According to TASK, indium on the silicon site near the interface of a-SiO$_2$ on a-InGaZnO$_4$ (0.2 Å into the amorphous SiO2 from interface 1, at a site bonded to 4 O) (remark: one site in one model; one charge is only metastable; involves a charge at which the stack's own anions bond to each other; a charge may be bound only by the small cell; the same calculation in HSE06 missed its lab check) has a (+1/0) charge transition level above the VBM of amorphous InGaZnO$_4$ of -0.76 eV. According to HISS, N on O's site near the interface of amorphous Al2O3 on amorphous InGaZnO4 (6.6 Å into the amorphous InGaZnO4 from interface 2) (remark: one site in one model; includes a wider rearrangement of the stack; an unsure charge correction; the same calculation in HSE06 missed its lab check) has a (+5/-1) charge transition level above the VBM of amorphous InGaZnO$_4$ of 2.51 eV. According to DFT-HSE06, indium on the hafnium site near the interface of a-HfO$_2$ on a-InGaZnO$_4$ (2.1 Å into the amorphous HfO2 from interface 1, at a site bonded to 7 O) (remark: one site in one model; a metastable level; this method missed its lab check) has a (0/-1) charge transition level above the VBM of amorphous InGaZnO$_4$ of 1.32 eV, an energy from the 0/-1 transition level up to the amorphous InGaZnO$_4$ CBM of 1.31 eV, a (0/-1) charge transition level above the VBM of amorphous HfO$_2$ of 1.00 eV and an energy from the 0/-1 transition level up to the amorphous HfO$_2$ CBM of 4.56 eV.